Calculated properties

According to r2SCAN+rVV10 on rescaled r2SCAN geometries, interstitial bromine in CuAl2 (copper dialuminide) (space group I4/mcm, tetragonal) (at 1 bar Br2, assuming no compound formation) (remark: not checked against measurements; the small cell strains the interstitial, raising its energy) has a log10 of the solubility in Br atoms per host atom (100 °C) of -38.3, a log10 of the solubility in Br atoms per host atom (400 °C) of -23.5 and a log10 of the solubility in Br atoms per host atom (800 °C) of -16.6.
At the PBEsol on rescaled r2SCAN geometries level, interstitial bromine in Rh (metallic rhodium) (space group Fm-3m, cubic) (p(HBr) = p(H2) = 1 bar, assuming no compound formation) (remark: not checked against measurements; the small cell strains the interstitial, raising its energy) shows a log10 of the solubility in Br atoms per host atom (100 °C) of -109.7, a log10 of the solubility in Br atoms per host atom (400 °C) of -63.4 and a log10 of the solubility in Br atoms per host atom (800 °C) of -41.8.
At the PBEsol on rescaled r2SCAN geometries level, interstitial bromine in Mo (molybdenum) (space group Im-3m, cubic) (p(HBr) = p(H2) = 1 bar, assuming no compound formation) (remark: not checked against measurements; the small cell strains the interstitial, raising its energy) shows a log10 of the solubility in Br atoms per host atom (100 °C) of -120.7, a log10 of the solubility in Br atoms per host atom (400 °C) of -68.9 and a log10 of the solubility in Br atoms per host atom (800 °C) of -44.8.
According to r2SCAN, interstitial bromine in TiSi2 (titanium disilicide) (space group Fddd, orthorhombic) (Br pushes one Si aside and takes its lattice position, Br2 atmosphere at 1 bar, barring compound formation) (remark: not checked against measurements) has a log10 of the solubility in Br atoms per host atom (100 °C) of -58.6, a log10 of the solubility in Br atoms per host atom (400 °C) of -34.6 and a log10 of the solubility in Br atoms per host atom (800 °C) of -23.5.
According to PBEsol on rescaled r2SCAN geometries, interstitial bromine in Ru (ruthenium metal) (space group P63/mmc, hexagonal) (at 1 bar Br2, assuming no compound formation) (remark: not checked against measurements; the small cell strains the interstitial, raising its energy) has a log10 of the solubility in Br atoms per host atom (100 °C) of -132.3, a log10 of the solubility in Br atoms per host atom (400 °C) of -75.7 and a log10 of the solubility in Br atoms per host atom (800 °C) of -49.4.
According to RPBE on rescaled r2SCAN geometries, Br bound to a monovacancy in W (wolfram) (space group Im-3m, cubic) (vacancies in thermal equilibrium, HBr and H2 partial pressures of 1 bar each, neglecting compound formation) (remark: not checked against measurements) has a log10 of the solubility in Br atoms per host atom (100 °C) of -76.4, a log10 of the solubility in Br atoms per host atom (400 °C) of -44.2 and a log10 of the solubility in Br atoms per host atom (800 °C) of -29.1.
At the r2SCAN+rVV10 on rescaled r2SCAN geometries level, Br bound to a monovacancy in Ir (iridium) (space group Fm-3m, cubic) (vacancies in thermal equilibrium, HBr and H2 partial pressures of 1 bar each, neglecting compound formation) (remark: not checked against measurements) shows a log10 of the solubility in Br atoms per host atom (100 °C) of -74.6, a log10 of the solubility in Br atoms per host atom (400 °C) of -43.0 and a log10 of the solubility in Br atoms per host atom (800 °C) of -28.3.